First-principles data

Crystal  Symmetry  System  Theory  Remark  Result
amorphous In-Ga-Zn-O (In:Ga:Zn = 4:1:1)  -  Ga atom (bonded to 4 O; 2.45 Å from the defect) at interstitial H (charge -1; as a hydroxyl; nearest metals Zn at 2.3 Å, Ga at 2.5 Å, In at 2.5 Å, Zn at 2.7 Å and Ga at 2.8 Å)  LAK on r²SCAN geometries  such values missed their lab check; a learned potential made the glass; it may ionize in a larger cell; metals trap two of the electrons, and in HSE06 such forms are almost never as stable as charge +1; the sign means little, as η is near 1  quadrupole coupling C_Q of ⁷¹Ga -14.1 MHz
dried a-SiO2 with strained, exposed Si atoms and 1.4 free OH groups per nm²  -  Co atom (in C7H5CoO2; bonded to 7 C, and to Si of the surface) of reacted CoCp(CO)2 (inserted into a surface Si-O bond), adsorbed at an areal density of 0.69/nm²  PBEsol ΔSCF on r²SCAN+rVV10 geometries  its lab check passed, but had no case like this; one small patch, and a learned potential made the glass; the surface is metastable, as it has a lower form; its calibration, in a metal, may not carry over; other products may be lower; less sure for a transition metal in a compound  core-level Co 2p3/2 binding energy (from the vacuum level of the adsorbate-free surface, calibrated to one measured line) 786.81 eV
HF* on bixbyite Y2O3(111) fluorinated with 3.1 bridging F per nm²  -  non-dissociative adsorption, θ = 0.52 nm⁻²  RPA+rSE@PBEsol//r²SCAN+rVV10  not checked against measurements; at best metastable, as a reacted form is lower in r2SCAN+rVV10  adsorption energy (negative if bound) -1.01 eV
NiCl2 (10-14)  -  reaction Ni(CH3COO)* + Cl* → Ni vacancy + NiCl(CH3COO)(g) at a top Ni atom (originally bonded to 5 Cl), lateral cell area of 1.44 nm²  r²SCAN+rVV10  not checked against measurements  desorption energy of the etch product 3.31 eV
the first transition state in the aqueous oxidation of the Si-Si bond of SiH2(SiH3)-SiH3 (a cluster model of silicon) by H2O2 with F⁻  -  3 further explicit waters, etchant at 1 mol/L, its parts already together, multistep oxidation; at this point: Si-O forms and 2 H transfers  B3LYP-D4/C-PCM  -  Si-Si distance (bond to the leaving group) 2.349 Å; magnitude of the imaginary frequency 116 cm-1
bilayer-stepped 4H-SiC(0001), otherwise H-saturated  -  reaction N2(g) → N2* (addition to dangling bonds; one N atom bonds to each site) at two neighbouring atoms of a step's edge (bare C and bare C), 2.62 nm² slab cell  RPBE//r²SCAN+rVV10  r2SCAN+rVV10 missed its lab check on barriers; a spin crossing wasn't calculated; its electronic state is in doubt  activation barrier (from the adsorbed state) 1.29 eV; transition-state energy (relative to the separated reactants) 1.35 eV; reverse barrier (from an intermediate) 0.77 eV; overall barrier (largest rise from any state to a later one) 1.35 eV
interstitial H in non-crystalline In-Zn oxide of metal ratio In:Zn = 2:1  -  H attached to both Zn (1.65 Å) and In (1.93 Å), 2.54 Å from the closest O, charge state q = -1  r2SCAN  a learned potential made the glass; this method's wavenumbers just missed their lab check  highest harmonic wavenumber of H 1605 cm-1; Bader charge of H -0.46 e
ordered Si0.5Ge0.5  F-43m  primary Ge recoil, E_PKA = 11.9 eV, single run, coordination 4 Si, 144-atom box, 0 K, recoil angle ≈3° to [-1-1-1] and 3° to a PKA-to-neighbor bond vector, impact parameter b = 0.1 Å for Si 2.4 Å ahead  r²SCAN molecular dynamics  -  number of vacant Ge sites left 0.00; number of vacant Si sites left 1; number of atoms left out of place (interstitial, shifted or on another element's site) 3; number of atoms that took a like atom's site 0.00; final distance of the struck atom from its site 2.1 Å
isolated slab with 6 metal-atom layers built from bulk non-polar Pbcn Hf0.5Zr0.5O2 in the (001) orientation  -  hkl relative to a 5.0 Å × 5.7 Å × 5.2 Å cell, alternating Hf and Zr cation planes, each surface covered with 2 H2O per 28 Å² cell  HSE06 on r²SCAN+rVV10 geometries  the same calculation in r2SCAN+rVV10 missed its lab check  surface energy (mean of both faces, relative to the crystal and free H2O at 0 K) -0.14 J/m²; energy change from the bare film (per H2O taken up, negative if favorable) -1.516 eV
the reaction CH2CNCH2* → CH2N* + CH2C* on Al/Rh-terminated RhAl(110)  -  -  rev-vdW-DF2  this method missed its lab check  activation barrier from the adsorbed reactant 1.09 eV
splitting of chemisorbed MoO(OH) into adsorbed MoO2 and a hydrogen adatom on Si-terminated Mo3Si(110)  -  -  rev-vdW-DF2  this method missed its lab check  activation barrier from the adsorbed reactant 0.92 eV
wurtzite GaN with La on 16.7% of the cation sites  -  (0001) film at +3% biaxial strain, one quasi-random Ga40La8N48 cell  PBEsol  not checked against measurements  static permittivity perpendicular to c (at fixed strain) 14.53; static permittivity along c (at fixed strain) 16.01